Simulation summary

Compound  Space group  Method  Remark  Result
Sr2Pt5Si4 (strontium platinum silicide)  No. 69  r2SCAN  -  mean Sr Bader volume 18.2 Å³; mean Pt Bader volume 23.5 Å³; mean Si Bader volume 13.7 Å³
CsRbTiTe3 (cesium rubidium titanium telluride)  No. 12  r²SCAN+rVV10 shifted to the HSE06 gap  -  RI (long-wavelength limit) 2.33; ε_∞ 5.44; 589 nm refractive index 2.76; static electronic birefringence 0.231; birefringence Δn at 589 nm 1.066; absorption threshold for vertical transitions at α = 1 μm⁻¹ 1.72 eV
KSO2Br  Pmmn  r²SCAN+rVV10  -  number of electrons in occupied 3p states per K atom 6.0; DOS-weighted average of E − E_VBM over occupied K 3p states -12.39 eV; number of electrons in occupied 3p states per S atom 2.3; DOS-weighted average of E − E_VBM over occupied S 3p states -6.09 eV; number of electrons in occupied 4p states per Br atom 5.5; DOS-weighted average of E − E_VBM over occupied Br 4p states -1.53 eV
PrYCu2O4 (praseodymium yttrium copper oxide)  No. 164  r2SCAN  4f levels left out  E_hull 51 meV atom⁻¹; density ρ 5.29 g/cc